DFT results

CsHSe (I4mm) | rev-vdW-DF2 (remark: doubtful) | directional harmonic mean hole mass ⟨1/mh*⟩⁻¹: 1.127 mₑ
Ba1 O6 Sr2 Zn3 (C2) | r²SCAN | lattice constant a: 10.03 angstrom | lattice parameter b: 5.709 angstrom | c: 6.584 angstrom | crystallographic density Dx: 5.331 g/cm3 | mean distance to the closest neighbouring atom: 2.070 angstrom | lattice parameter β (conventional cell): 91.12 °
F6 Li2 Ti1 (Fm-3m) | HSE06+BSE | binding energy Eb of the lowest-energy direct exciton: 3.610 eV | excitation energy of the lowest-lying bright excitonic state: 3.910 eV | strong-absorption edge at α = 10 × 10⁴ cm⁻¹: 4.657 eV | reflectance at 589 nm: 5.084 % | real refractive index (589 nm): 1.582
Ca1 F6 Si1 (Fm-3m) | HSE (remark: doubtful) | directional harmonic mean hole mass ⟨1/mh*⟩⁻¹: 4.766 mₑ
ilmenite-type NaNbO3 (R-3) | GGA-PBEsol | highest Gamma-point phonon wavenumber of the calculated cell: 778.3 cm⁻¹
As1 S2 (C2/m) | DD-PBE0 | calculated band gap: 1.47 eV
ordered Sr0.5Ca0.5Sc2O4 (F-43m) | rigid-ion Morse (force field) (remark: without LO-TO splitting) | ω_max(Γ): 792 cm⁻¹
ordered Hf0.5Ti0.5SiO4 (C222) | BLYP | calculated min. direct gap: 2.460 eV